{"compound": "Tl2BaPaF8", "space_group": "I-4m2, tetragonal", "method": "DFT (r2SCAN)", "electron effective mass me* along the c direction [mₑ]": 27}
{"compound": "AcZrRuO6", "space_group": "P312, trigonal", "method": "r2SCAN shifted to the HSE06 gap", "static refractive index n(0)": 2.18, "electronic dielectric constant": 4.73, "n(589 nm)": 2.28, "birefringence in the long-wavelength limit": 0.070, "birefringence at 589 nm": 0.069, "Abbe's number": 12}
{"compound": "Fe13Ga9", "space_group": "C2/m, monoclinic", "method": "DFT (r2SCAN)", "iron 3d density of states at the Fermi energy per eV per iron atom": 0.49, "gallium 4s density of states at the Fermi energy per eV per gallium atom": 0.037, "gallium 4p density of states at the Fermi energy per eV per gallium atom": 0.21}
{"compound": "CaTaNb2O8", "space_group": "Cmmm, orthorhombic", "method": "DFT (r2SCAN)", "θCW [K]": 307}
{"compound": "V4Mo3Pt", "space_group": "P4/mmm, tetragonal", "method": "DFT (r2SCAN)", "R(450 nm) [%]": 61, "R(550 nm) [%]": 60, "R(633 nm) [%]": 64, "R(650 nm) [%]": 66}
{"compound": "Y5In6", "space_group": "Immm, orthorhombic", "method": "DFT (r2SCAN)", "ε2 at 0.5 eV excluding the intraband (Drude) term": 49, "ε2 at 0.75 eV excluding the intraband (Drude) term": 32, "ε2 at 1 eV excluding the intraband (Drude) term": 28, "ε2 at 1.25 eV excluding the intraband (Drude) term": 23, "ε2 at 1.5 eV excluding the intraband (Drude) term": 21, "ε2 at 2 eV excluding the intraband (Drude) term": 22}
{"compound": "Y2Ru", "space_group": "P-62m, hexagonal", "method": "DFT (r2SCAN)", "volume-normalized absorption cross section of a small nanosphere in water (400–700 nm) [μm²/μm³]": 11, "volume-normalized absorption cross section of a small nanosphere in water (700–1350 nm) [μm²/μm³]": 4.6}
{"compound": "Ca2MgBi2", "space_group": "Ibam", "method": "r2SCAN+rVV10", "NN Mg–Bi separation [Å]": 2.90, "NN Ca–Bi separation [Å]": 3.20}
{"compound": "Hf2NiGe", "space_group": "P21/m, monoclinic", "method": "DFT (r2SCAN)", "unscreened Drude ħω_p [eV]": 3.64, "unscreened plasma energy (minimum over polarisation directions) [eV]": 2.92, "lowest bulk plasmon energy [eV]": 17.70, "quasi-static Q_LSPR (−ε1/ε2) at 633 nm": 0.08, "absorptance averaged over the solar spectrum in the opaque limit [%]": 46, "daylight transmittance of a 10 nm film [%]": 35}
{"compound": "IrAsP", "space_group": "P21/c", "method": "DFT (r2SCAN)", "∂Eg/∂p [meV/GPa]": 9.4, "calculated dE_g/d ln V [eV]": -1.75, "calculated derivative of the smallest direct gap with respect to ln V [eV]": -3.74, "bulk modulus −V(∂P/∂V) [GPa]": 186}
{"compound": "Ba2CuAgP2", "space_group": "P-6m2, hexagonal", "method": "r2SCAN+rVV10", "mean Bader charge on barium atoms [e]": 1.32, "mean Bader charge on copper atoms [e]": 0.00, "mean Bader charge on silver atoms [e]": -0.17, "mean Bader charge on phosphorus atoms [e]": -1.23}
{"compound": "CaBePu2N4", "space_group": "Cmcm, orthorhombic", "method": "DFT (r2SCAN)", "mean Bader charge on calcium atoms [e]": 1.52, "mean Bader charge on beryllium atoms [e]": 1.68, "mean Bader charge on plutonium atoms [e]": 1.99, "mean Bader charge on nitrogen atoms [e]": -1.80}
{"compound": "PbFCl-type EuBrF", "space_group": "P4/nmm, tetragonal", "method": "r2SCAN with spin–orbit coupling", "spin part of the magnetisation [T]": 1.26}
{"compound": "BaAuBi", "space_group": "I41md, tetragonal", "method": "r2SCAN+rVV10", "ε2 at 0.5 eV excluding the intraband (Drude) term": 10, "ε2 at 0.75 eV excluding the intraband (Drude) term": 12, "ε2 at 1 eV excluding the intraband (Drude) term": 15, "ε2 at 1.25 eV excluding the intraband (Drude) term": 12, "ε2 at 1.5 eV excluding the intraband (Drude) term": 18, "ε2 at 2 eV excluding the intraband (Drude) term": 17}
{"compound": "ZrTi5Ir6", "space_group": "Immm", "method": "DFT (r2SCAN)", "mean Bader atomic volume of zirconium [Å3]": 12.6, "mean Bader atomic volume of titanium [Å3]": 9.0, "mean Bader atomic volume of iridium [Å3]": 21.0}
{"compound": "VW2", "space_group": "Fmmm, orthorhombic", "method": "DFT (r2SCAN)", "NN V–W separation [Å]": 2.64}